First-principles data

W(PO$_4$)F (space group C2/c, no. 15), (001) surface, terminated by PF over O, from the bulk band edges | HSE06 hybrid DFT | VBM depth below vacuum 6.15 eV
MgZn$_4$S$_5$ (space group P3m1, no. 156), (10-10) surface, terminated by Zn$_5$S$_5$ over Mg$_2$Zn$_3$S$_5$, from the bulk band edges | HSE06 hybrid DFT | VBM depth below vacuum 6.94 eV
NaBa$_4$Sb$_3$O$_{12}$ (space group Im-3m, no. 229), (310) surface, terminated by O (out of 3 O) over O, from the bulk band edges | HSE06 hybrid DFT | VBM depth below vacuum 6.36 eV
YCu$_7$O$_{12}$ (space group Im-3, no. 204), (100) surface, terminated by 2 O over 2 O and 4 Cu, from the bulk band edges | HSE06 hybrid DFT | VBM depth below vacuum 7.21 eV
FeAl$_3$ (iron trialuminide) (space group P4$_2$/mnm, no. 136), (111) surface, terminated by Al over 2 Al, from the bulk band edges | HSE06 hybrid DFT | VBM depth below vacuum 4.67 eV
Mg$_{30}$CdZnO$_{32}$ (space group P4/mmm, no. 123), (001) surface, terminated by Mg$_7$CdO$_8$ over Mg$_8$O$_7$, from the bulk band edges | HSE06 hybrid DFT | VBM depth below vacuum 5.28 eV
Ge$_4$SeS$_3$ (space group Pm, no. 6), (103) surface, terminated by Ge over a half-occupied layer of S, GeSe (out of GeSeS) and Ge, from the bulk band edges | r2SCAN+rVV10 | VBM depth below vacuum 4.77 eV
CaMg$_3$SiN$_4$ (space group I4$_1$/a, no. 88), (101) surface, terminated by Mg over Mg (out of MgN), MgN, N (out of MgN) and CaMg, from the bulk band edges | r2SCAN meta-GGA | VBM depth below vacuum 3.39 eV
Cu$_2$BeSiSe$_4$ (space group I-42m, no. 121), (102) surface, terminated by Cu$_2$BeSiSe$_4$ over Cu$_2$BeSiSe$_4$, from the bulk band edges | HSE06 hybrid DFT | VBM depth below vacuum 5.66 eV
Cu$_2$NiO$_3$ (space group Pmmn, no. 59), (100) surface, terminated by Cu$_2$NiO$_3$ over Cu$_2$NiO$_3$, from the bulk band edges | r2SCAN+U | VBM depth below vacuum 5.24 eV
YF$_3$ (yttrium fluoride) (space group P-3c1, no. 165), (10-10) surface, terminated by F over YF, F and F, from the bulk band edges | HSE06 hybrid DFT | VBM depth below vacuum 9.47 eV
Ba$_3$Sc$_2$O$_5$S (space group P4/mmm, no. 123), (112) surface, terminated by Sc over Ba, from the bulk band edges | r2SCAN meta-GGA | VBM depth below vacuum 2.90 eV